According to DFT-PBEsol, monoclinic PtPdNi₂Si₄ [Pm, No. 6] (biaxially strained by -1.6% in the (001) plane) has a computed band gap E_g of 0.00 eV.